compound; space group; method; result
KTl2Sn2Br7; Imm2; r²SCAN+rVV10; "Sn 5s-band center vs. VBM (occupied states) -5.63 eV; Sn 5p PDOS per atom integrated over occupied states 1.6; Br 4p PDOS per atom integrated over occupied states 5.4; Br 4p-band center vs. VBM (occupied states) -2.71 eV"
triclinic CsPb₂PdBr₈; P1̄, no. 2; r²SCAN+rVV10; "Pd 4d-band center vs. VBM (occupied states) -3.11 eV; Br 4p PDOS per atom integrated over occupied states 5.4; Br 4p-band center vs. VBM (occupied states) -2.03 eV"
AmIBr; Pnma; r²SCAN+rVV10; Br 4p-band center vs. VBM (occupied states) -4.63 eV
trigonal Nb₃SBrCl₆; P3m1, no. 156; r²SCAN+rVV10; Cl 3p-band center vs. VBM (occupied states) -4.16 eV
tetragonal ordered K₀.₅Li₀.₅InBr₄; I4̄m2, no. 119; r²SCAN+rVV10; Br 4p-band center vs. VBM (occupied states) -0.95 eV
orthorhombic CsLaHgTe₃; Cmcm, no. 63; r²SCAN+rVV10; "Hg 5d-band center vs. VBM (occupied states) -6.78 eV; Te 5s PDOS per atom integrated over occupied states 1.8; Te 5s-band center vs. VBM (occupied states) -10.31 eV; Te 5p PDOS per atom integrated over occupied states 4.8; Te 5p-band center vs. VBM (occupied states) -1.50 eV"
triclinic CuIn₃Se₅; P1, no. 1; r²SCAN+rVV10; Se 4p-band center vs. VBM (occupied states) -3.08 eV
rhombohedral Bi₂Se₂S; R3̄m, no. 166; r²SCAN+rVV10; S 3p-band center vs. VBM (occupied states) -2.74 eV
RbKSc2Br8; R-3; r²SCAN+rVV10; Br 4p-band center vs. VBM (occupied states) -1.03 eV
orthorhombic KPu₂Cl₇; Cmmm, no. 65; r²SCAN+U; Cl 3p-band center vs. VBM (occupied states) -2.60 eV
orthorhombic CsAgPaS₃; Cmcm, no. 63; r²SCAN+rVV10; "Pa 5f-band center vs. VBM (occupied states) -1.19 eV; S 3p PDOS per atom integrated over occupied states 4.7; S 3p-band center vs. VBM (occupied states) -3.62 eV"
orthorhombic BaAgScS₃; Pnma, no. 62; r2SCAN meta-GGA; S 3p-band center vs. VBM (occupied states) -2.58 eV